First-principles data

3R-WSe2 in R3m, Ni on W's site
functional: r2SCAN+rVV10 with HSE06 band edges
unpaired electrons (charge +1): 1

V0.5Pd0.5F3 in No. 15, randomly substituted solid solution
functional: r2SCAN+U
mean sizes of spin moments in atomic spheres (Pd): 0.98 μB
mean sizes of spin moments in atomic spheres (V): 1.10 μB

Fe5CoAl6 in No. 10, (011)-oriented surface, terminated by Al over Fe, Al and Co and, on the other side, terminated by Fe over Al and Fe
functional: r²SCAN
mean surface energy: 2.21 J/m²
mean tensile surface stress averaged over directions: 1.4 N/m

Cs3(B12H12)Br in R-3m, (01-12) surface, ending in half a plane of Cs over 2 H, from the bulk band edges
functional: HSE06
ionization potential: 6.14 eV

Bi1.5Fe0.5S3 in No. 1, randomly substituted solid solution
functional: r2SCAN+rVV10
remark: The cell didn't keep the structure that is given, since its atoms moved up to 1.2 Å from their sites, so its values are those of a distorted form
mixing energy: 61.6 meV/atom
interaction parameter: 0.821 eV per shared site
density: 5.67 g/cm³
volume above Vegard's law: 7.4 %

Mg6Se5S in No. 12, fluorine substituting for sulfur (F(S)), at the allowed chemical potentials that minimize its formation energy
functional: r2SCAN with HSE06 band edges
formation energy with Fermi level in mid gap: 0.35 eV

hafnon (HfSiO4), titanium-lanthanum pair (Ti(Hf)–La(Hf))
functional: HSE06
transition level above valence band (+2/+1): 0.11 eV
transition level below conduction band (+2/+1): 7.14 eV
transition level above valence band (+1/0): 0.29 eV
transition level below conduction band (+1/0): 6.95 eV
transition level above valence band (0/-1): 0.93 eV
transition level below conduction band (0/-1): 6.31 eV

Hf2Co12P7 in No. 174
functional: r²SCAN
formation energy: -0.70 eV/atom

CaTa2O(P4O13)(P2O7) in No. 12, fluorine substituting for oxygen (F(O)), crystallographic site 4i, (x, y, z) = (0.28, 0, 0.46)
functional: r2SCAN with HSE06 band edges
remark: further charges may be stable; Its formation energy is below zero at every Fermi level, so either the crystal takes up this defect in bulk, or a competing phase that would limit it isn't listed
zero phonon line (hole capture at charge 0): 3.80 eV
relaxation energy (hole capture at charge 0): 1.07 eV
mean phonon energy (hole capture at charge 0): 113 meV
lower bound on the Huang Rhys factor (hole capture at charge 0): 9.5
classical barrier to nonradiative capture (hole capture at charge 0): 1.75 eV
emission peak if radiative (hole capture at charge 0): 2.74 eV

K3Zr(SO4)F5·H2O in No. 14, (021)-oriented surface, terminated by H (out of K2FH) over O (out of OF), K, H, F (out of OF), OF, KOF, OF, K2F (out of K2FH) and S
functional: r²SCAN
surface energy: 0.24 J/m2

AgVOF4 in P21/c, (001) surface, ending in F over F
functional: r²SCAN
outer atoms move out from slab middle (F): -0.14 Å

CuAu-I Ga0.5Al0.5As, aluminum vacancy (V(Al))
functional: r2SCAN with HSE06 band edges
remark: further charges may be stable
unpaired electrons (charge +1): 0.00
unpaired electrons (charge -1): 2
unpaired electrons (charge -2): 1
unpaired electrons (charge -3): 0.00